Q: What does PBEsol ΔSCF on r2SCAN+rVV10 geometries give for a Si atom (in H8NSi3; bonded to 2 H and N, and to 4 Cu of the surface) of reacted trisilylamine (split into H8NSi3 (on Cu) and H (on Cu)) on pristine Cu(100) (coverage 0.99 per nm²) (remark: not checked against measurements; other products may be lower)?
A: The Si 2p3/2 CLS (reference: Si bonded to 3 H and N in SiH3(NSi2H6) gas, WF of the adsorbate-free surface added) is -2.01 eV.

Task: estimate the optB88-vdW//rev-vdW-DF2 result for dissociation of adsorbed NbI5 into NbI4* and I* on Si-terminated NbSi2(10-12) bearing 6.5 CH3 per nm² (1.53 nm² cell) (remark: the same calculation in rev-vdW-DF2 missed its lab check on clean surfaces' barriers; the surface itself rearranges; includes a transfer of charge that depends on the cell, and is probably overstated; the barrier may be far too high, as the path may not begin at the reactant's lowest pose; the layer rearranges into a higher form than its reference, and a lower one may exist; may include a further rebuilding of the surface).
Answer: intrinsic activation energy of the surface step, from the adsorbed reactant 2.31 eV

Q: What does r2SCAN molecular dynamics give for the recoil ejection of MoF2 from the surface of F/Mo(110) at a coverage of 4.8 atoms/nm² (kick along the outward normal to the group MoF2 as a whole with ligands that it shared with its neighbours, which has 10 Mo-Mo and 4 F-Mo bonds to the surface and whose Mo lies 1.37 Å below the highest atom, 0.84 nm² cell at 0 K, one trajectory after a recoil of 10.04 eV)?
A: The force on MoF2 at 161.02 fs (positive back toward the surface) is 0.72 eV/Å and the force on MoF2 at 203.51 fs (positive back toward the surface) is 0.34 eV/Å.

Task: estimate the RPBE on r2SCAN geometries result for ruthenium diffusing by the vacancy mechanism in AlOs (space group Pm-3m) (on Al's site, paired with a vacancy of Al) (remark: the same calculation in r2SCAN missed its lab check; an upper bound).
Answer: activation energy for diffusion with a frozen-in vacancy concentration 3.42 eV

Task: estimate the HSE06 hybrid DFT result for an In dangling bond (backed by two P and one O) with added OH near the interface of HfO2 on In-terminated InP(001) (1.0 Å into the InP from interface 2, the lower cation-terminated (001) face of InP against HfO2) (remark: one site in one model; the site was built around H, so may be tight; a lower structure may be missing; the passivant also bonds to other atoms; its depth differs with its charge; not checked against measurements).
Answer: OH dissociation energy to the free OH radical, Fermi level at the valence-band edge of InP 1.72 eV, E_bind (gas-phase OH radical reference, >0 = bound), EF at midgap of InP 2.38 eV and binding energy (positive if bound) relative to a free OH radical, Fermi level at the CBM of InP 3.04 eV

Q: What does transition-state theory on PBEsol with r2SCAN+rVV10's prefactor give for isolated Mg(ads) at step B (triangular microfacet) of Au(111) (remark: the same calculation in r2SCAN+rVV10 missed its lab check on barriers)?
A: The downhill hop rate across the step edge, per path, 25 °C is 1.3e+07 s⁻¹, the downhill hop rate across the step edge, per path, 100 °C is 1.6e+08 s⁻¹, the downhill hop rate across the step edge, per path, 250 °C is 2.8e+09 s⁻¹ and the downhill hop rate across the step edge, per path, 400 °C is 1.4e+10 s⁻¹.

Task: estimate the r2SCAN+rVV10 result for a gain peak (mostly the antisymmetric deformation of CH3 bonded to Si) in the infrared difference spectrum (after less before, reacting groups only, field normal to the surface, 20 cm-1 line width) of the step SiMe2(NMe2)2 → SiMe2(NMe2)* + NMe2* on adsorbate-free (-111) face of monoclinic-phase HfO2 (1.3 nm² cell) (remark: such values missed their lab check in r2SCAN+rVV10; the product may have lower forms).
Answer: band position (harmonic approximation) 1445 cm^-1

Task: estimate the ωB97M-V//ωB97X-D3(BJ) result for the gas-phase reaction Mo(CO)5 + Si(NH2)4 → MoH(NHSi(NH2)3)(CO)5 (second reactant: a molecular model of an amino group; surface modeled: silicon nitride) (remark: not checked against measurements; the pair has a much lower bound form, so the molecule may stay on the site instead; the path may end in a higher isomer of the product).
Answer: enthalpy of reaction at 298 K 23.4 kJ/mol, ΔG_rxn (100 °C, 1 bar) 84.0 kJ/mol, ΔG_rxn (200 °C, 1 bar) 101.0 kJ/mol, ΔG_rxn (300 °C, 1 bar) 118.0 kJ/mol and ΔG_rxn (400 °C, 1 bar) 134.9 kJ/mol

Task: estimate the r2SCAN+rVV10 result for a single Bi atom adsorbed on clean GaAs(110) (unreacted with the surface) (remark: this method missed its lab check).
Answer: single-atom adsorption strength relative to the gas-phase atom (higher = more strongly bound) 1.77 eV

Q: What does r2SCAN meta-GGA give for a substitutional phosphorus dopant in bcc niobium (remark: the same calculation in PBEsol missed its lab check)?
A: The V_rel is -7.2 Å³, the dE_f/dε for biaxial strain in the (110) plane, tension positive is 36 meV/% and the ∂E_form/∂ε for [100] uniaxial loading with free lateral relaxation, tensile strain positive is 24 meV/%.

Q: What does ωB97X-D3(BJ) give for the reactant complex of the gas-phase oxygen transfer Cu(acac) + N2O → CuO(acac) + N2 (singlet; acac: acetylacetonate)?
A: The N–O separation for the bond that undergoes scission in the reaction is 1.18 angstrom, the Mayer bond order (MBO) of the N–O bond cleaved during the reaction is 1.85, the Cu-O bond distance (bond that forms during the reaction) is 4.18 angstrom and the Cu-O Mayer bond order (bond formed by the reaction) is 0.03.

Q: What does ωB97X-D3(BJ) give for gaseous PtCl2(cod) (name: dichloro(1,5-cyclooctadiene)platinum)?
A: The center–ligand internuclear distance R(Pt–Cl) is 2.289 angstrom, the shortest centre–ligand Pt–C bond distance is 2.148 angstrom, the center-to-ligand d_max(Pt–C) is 2.162 angstrom, the θ(Cl–Pt–Cl) is 91 °, the smallest Cl-Pt-cod angle is 134 degrees and the largest Cl-Pt-cod angle is 135 degrees.